{"compound": "H/Ge(100)-(2×1) (1 ML, one H per dimer atom)", "system": "Zr atom (in C6H18N3Zr; bonded to 3 N, and to Ge of the surface) of the adsorbed product of the step Ge-H* + Zr(NMe2)4 → Ge-Zr(NMe2)3* + HNMe2, coverage 0.78 per nm²", "method": "HSE06 ΔSCF on r²SCAN+rVV10 geometries", "remark": "not checked against measurements; the product may have lower forms; less sure for a transition metal in a compound", "core-level Zr 3d5/2 binding-energy shift (relative to Zr bonded to 4 N in gaseous Zr(NMe2)4) [eV]": -0.20}